Crystal, Space group, System, Functional, Remark, Seebeck coefficient at 900 K (doping 1e+18 per cm³) [μV/K], Seebeck coefficient at 900 K (doping 1e+19 per cm³) [μV/K], Seebeck coefficient at 900 K (doping 1e+20 per cm³) [μV/K], Seebeck coefficient at 900 K (doping 1e+21 per cm³) [μV/K]
CaTi4(PO4)6, "R-3, no. 148", holes, HSE06 with spin–orbit coupling, "The holes are so heavy that they may hop rather than move in bands, which the calculation assumes", 839, 641, 442, 242
SrLa4ON4, "I4/m, no. 87", holes, r2SCAN with spin–orbit coupling, "The undoped crystal's own electrons and holes change the coefficient by 10 μV/K or more up to 10¹⁸ per cm³ at 600 K and up to 10¹⁹ at 900 K, and the second set's often at heavier doping and lower temperature too. Those values, of which some even have their sign reversed, hang on the gap, and on giving electrons and holes the same relaxation time. r2SCAN usually makes a gap too narrow. HSE06 gives these bands a gap of 1.31 eV", -134, 392, 380, 194
WTe2, P-6m2, holes, r2SCAN with spin–orbit coupling, "The undoped crystal's own electrons and holes change the coefficient by 10 μV/K or more up to 10¹⁹ per cm³ at 900 K, and the second set's often at heavier doping and lower temperature too. Those values hang on the gap, and on giving electrons and holes the same relaxation time. r2SCAN usually makes a gap too narrow. HSE06 gives these bands a gap of 0.97 eV", 69, 395, 238, 95
PbMgF6, R-3, holes, HSE06 with spin–orbit coupling, "The holes are so heavy that they may hop rather than move in bands, which the calculation assumes", 937, 738, 540, 342
Ba2SnS4, "P21/c, no. 14", holes, r2SCAN with spin–orbit coupling, -, 741, 542, 343, 137
CsHSeO4, P21/c, holes, r2SCAN with spin–orbit coupling, "The holes are so heavy that they may hop rather than move in bands, which the calculation assumes", 856, 657, 459, 259
CsAu(NH3), "C2/c, no. 15", electron transport, r2SCAN with spin–orbit coupling, "The undoped crystal's own electrons and holes change the coefficient by 10 μV/K or more up to 10¹⁸ per cm³ at 900 K, and the second set's often at heavier doping and lower temperature too. Those values hang on the gap, and on giving electrons and holes the same relaxation time. r2SCAN usually makes a gap too narrow. HSE06 gives these bands a gap of 1.08 eV", -600, -474, -279, -103
Sr4PdTi3O12, P-1, electrons, r2SCAN with spin–orbit coupling, "The undoped crystal's own electrons and holes change the coefficient by 10 μV/K or more up to 10¹⁸ per cm³ at 900 K, and the second set's often at heavier doping and lower temperature too. Those values hang on the gap, and on giving electrons and holes the same relaxation time. r2SCAN usually makes a gap too narrow. HSE06 gives these bands a gap of 2.25 eV", -573, -399, -211, -90